{"compound": "NiB", "space_group": "C2/c", "system": "Ga substituting for B, 1 in 16", "method": "PBEsol", "substitution energy [eV]": 1.91}
{"compound": "In1 Pd4 Sr1", "space_group": "F-43m", "system": "Co_Pd, 1 in 16", "method": "r²SCAN", "substitution energy [eV]": 0.86}
{"compound": "ZrTiZnGa", "space_group": "I-4m2", "system": "Nb substituting for Zr, 1 in 8", "method": "r²SCAN", "substitution energy [eV]": 0.34}
{"compound": "A15 V3Pt", "space_group": "Pm-3n", "system": "Co substituting for Pt, 1 in 8", "method": "AM05", "remark": "doubtful: it includes the strain energy of another functional's geometry", "substitution energy [eV]": 0.99}
{"compound": "Al2 O9 Sr3 Ta1", "space_group": "P-3m1", "system": "Ca_Sr (site 2 of 2), 1 in 9", "method": "r²SCAN", "substitution energy [eV]": 0.22}
{"compound": "Ir1 La2 Pd1", "space_group": "Fm-3m", "system": "Ni_Ir, 1 in 8", "method": "r2SCAN+rVV10", "substitution energy [eV]": 1.09}
{"compound": "Al1 As2 B2 P1", "space_group": "Imm2", "system": "Si_As, 1 in 18", "method": "r2SCAN+SOC", "substitution energy [eV]": 1.12}
{"compound": "orthorhombic perovskite lanthanum yttrium oxide", "system": "Pb_Y, 1 in 8", "method": "r2SCAN+rVV10", "substitution energy [eV]": 7.77}
{"compound": "ordered Mg0.5Cd0.5S0.75Te0.25", "space_group": "R3m", "system": "As_Te, 1 in 4", "method": "r²SCAN", "substitution energy [eV]": 1.60}
{"compound": "A15 V3Ge", "system": "Mg_Ge, 1 in 8", "method": "r²SCAN", "substitution energy [eV]": 3.42}
{"compound": "K2CaMgAs2", "space_group": "P-4m2", "system": "Si substituting for As, 1 in 8", "method": "LDA", "remark": "doubtful: it includes the strain energy of another functional's geometry", "substitution energy [eV]": 2.66}
{"compound": "MnRh4NiGa2", "space_group": "P4/mmm", "system": "Co substituting for Ni, 1 in 4", "method": "r²SCAN", "substitution energy [eV]": 0.07}